First-principles data

triclinic Nb₅Ta₃Na₃K₅O₂₄ (P1); DFT (r2SCAN); energy of formation -2.8 eV per atom
Bi4Se3S3 (R3m); r2SCAN+rVV10; energy of formation -0.4 eV per atom
alpha-zirconium (P6₃/mmc); DFT (r2SCAN); energy of formation 0.0 eV per atom
cubic Ni₇Mn (Fm-3m); DFT (r2SCAN); energy of formation -0.1 eV per atom